Ni$_{3}$CrV$_{4}$ (P4/mmm, tetragonal) by PET-OMat-S (machine-learned potential) => softest optical mode frequency at q = 0 (negative if unstable) 75.97 1/cm
Au$_{3}$Cu$_{5}$Co$_{2}$Fe$_{2}$ (Cm, monoclinic) by r²SCAN => electronic density of states near the Fermi level (within about 0.4 eV) 0.524 states/eV per atom, DOS spin polarization near E$_{F}$ -49.10 %, maximum site-projected spin moment 3.154 μB
MnFeGe (P63/mmc), at 6 GPa by MACE-MPA-0 (machine-learned potential) => volume per atom 11.9 Å^3/atom
PbSn$_{2}$MgTe$_{4}$ (P2/m, monoclinic), on the lattice of MgSn2CdTe4 by PBEsol => mean nearest-neighbour distance 3.022 Å, ⟨d$_{NN}$⟩ (Pb site, 6-fold coordination) 3.108 Å
GaCr$_{6}$P (Pm$\bar{3}$, cubic) by AM05 => electronic density of states near the Fermi level (within about 0.2 eV) 0.651 states/eV per atom
TaCrMo$_{2}$N$_{4}$ (P$\bar{3}$m1, trigonal) by HSE12s (remark: without LO-TO splitting) => maximum zone-center phonon frequency (no LO-TO splitting) 715 1/cm
Cu$_{4}$GeTe$_{5}$ (R$\bar{3}$m, rhombohedral), on the lattice of Sn4GeTe5 by r²SCAN (remark: doubtful) => electronic density of states near the Fermi level (within about 0.2 eV) 0.724 states/eV per atom
PdY (Cmcm, orthorhombic) by MACE-MPA-0 (machine-learned potential) => bulk modulus B$_{0}$ 80 GPa